DFT results

pristine Cu(100), surface Cu atom (bonded to 8 Cu, and to 2 C of the adsorbate; 0.1 Å above the adsorbate-free surface's top heavy atom; one of 2 alike) beside reacted MgCp2 (split into C5H5Mg (on Cu) and C5H5 (on Cu)), adsorbate coverage of 0.99 per nm²; r2SCAN+rVV10 (remark: other products may be lower); shortest Cu–Cu bond: 2.49 Å; maximum bond distance r_max(Cu–Cu): 2.60 Å; shortest Cu–C bond length to the adsorbate: 2.21 Å; longest surface–adsorbate Cu–C bond: 2.42 Å